DFT results

Task: estimate the GGA-PBEsol result for the band of the scissor of NH2 bonded to Si (5 modes per cell) at the reacting site before the step N-H* + Hf(NEtMe)4 → N-Hf(NEtMe)3* + HNEtMe on β-Si$_3$N$_4$(0001) with surface densities of 6.0 nm⁻² for NH$_2$ and 6.0 nm⁻² for NH (1.5 nm² supercell) (remark: not checked against measurements; rough, from few k-points).
Answer: IR intensity per cell summed over both in-plane directions 49 km/mol